Calculated properties

wurtzite aluminium nitride (P6_3mc), Co on the Al site (Co_Al), in the growth that favours it most | r²SCAN with HSE06 band edges | E_form (E_F at midgap) 2.25 eV
CuLaMg4(10-10) surface (P-62m), Mg-terminated, with La beneath | r2SCAN | surface formation energy 1.01 J/m^2
AgHoSn(0001) surface (P6_3mc), terminated by half a layer of Ho, with Ag beneath and, on the other side, terminated by half a layer of Ho, with Sn beneath | r2SCAN | mean surface energy γ 1.37 J/m^2 | average isotropic surface stress (positive = tensile) -0.2 N/m
half-Heusler NiSnTh(110) surface, NiSnTh-terminated, with NiSnTh beneath | r2SCAN | vertical relaxation of surface thorium (negative towards the centre of the slab) -0.04 Å | vertical relaxation of surface nickel (negative towards the centre of the slab) -0.29 Å | vertical relaxation of surface tin (negative towards the centre of the slab) 0.05 Å
Rb2PtCl6 (rubidium chloroplatinate) (Fm-3m), Rb-on-Pt antisite (Rb_Pt), in the growth that favours it most | r²SCAN+rVV10 with HSE06 band edges | energy of formation for net charge +2 with the electron chemical potential at the VBM 3.11 eV | energy of formation for net charge +1 with the electron chemical potential at the VBM 3.52 eV | energy of formation for net charge -2 with the electron chemical potential at the VBM 10.20 eV | energy of formation for net charge -3 with the electron chemical potential at the VBM 12.83 eV
Heusler Au2InSm(100) surface, terminated by half a layer of Au, with SmIn beneath | r2SCAN | vertical relaxation of surface gold (negative towards the centre of the slab) -0.27 Å
MgO (Fm-3m), Al on Mg's site next to a vacancy of Mg | HSE06 | charge-state transition level (+2/+1) referenced to the VBM 0.03 eV | charge-state transition level (+2/+1) under the CBM 6.51 eV | charge-state transition level (+1/0) referenced to the VBM 0.46 eV | charge-state transition level (+1/0) under the CBM 6.08 eV | charge-state transition level (0/−1) referenced to the VBM 0.74 eV | charge-state transition level (0/−1) under the CBM 5.80 eV
Na2Pd(OH)6 (P-3) | r²SCAN+rVV10 | exfoliation energy 33.8 meV/Å^2 | exfoliation energy per atom 64 meV/atom | monolayer ionization energy 5.74 eV | monolayer electron affinity χ 2.72 eV | layer height h from lowest to highest nucleus 3.63 Å
Al5As3S3 (Pmm2), As vacancy (V_As), site 1c at 0.5 0 0.26, in the growth that favours it most | r²SCAN with HSE06 band edges (remark: further charges may be stable) | energy of formation for net charge +3 with the electron chemical potential at the VBM 1.62 eV | energy of formation for net charge +2 with the electron chemical potential at the VBM 1.78 eV | energy of formation for net charge +1 with the electron chemical potential at the VBM 1.70 eV | energy of formation for net charge 0 with the electron chemical potential at the VBM 2.81 eV | energy of formation for net charge -1 with the electron chemical potential at the VBM 3.91 eV | energy of formation for net charge -2 with the electron chemical potential at the VBM 6.36 eV
type-I clathrate elemental silicon(110) surface (Pm-3n), terminated by half a layer of Si, with Si and 2 Si beneath | r2SCAN | surface formation energy 1.29 J/m^2 [measured: Si (Fd-3m): surface energy = 1.81 J/m² (single crystal, (110) face, double cantilever beam)]
alpha-quartz SiO2 (P3221), C on Si's site next to interstitial K | r2SCAN (remark: the host may rearrange around C_Si–K_i(-1)) | charge-state transition level (0/−1) referenced to the VBM 4.91 eV
FeGa3Ge2Y3(10-10) surface (P-62m), Y-terminated, with Ge beneath | r2SCAN | WF 2.95 eV